Formula	Case	Functional	Remark	Magnitude of the electrostatic potential step across a lone GaSe-type GaInSe2 layer on this lattice [V]	Change in electrostatic potential difference across the slab (vacuum above minus vacuum below) [mV]	Switchable 2D sheet polarization (half the size of the change in dipole per area normal to the plane) [pC/m]	Interlayer binding energy (in AbbA BaaB stacking) [meV/Å²]
a bilayer of GaSe-type GaInSe2 (Se-Ga-In-Se from the bottom) sliding from AbbA BaaB to AbbA CbbC stacking	sites lettered from the bottom, anions in capitals	r²SCAN+rVV10	not checked against measurements	0.255	-9.7	0.043	14.78